Simulation summary

rVV10 run on C7H6ClN3O4S2 in P1, (001)-plane biaxial strain: +1.5%, cell clamped out of plane (remark: doubtful: the k-points may have missed a band edge, or a crossing of bands) finished: effective mass of electrons = 5.14 mₑ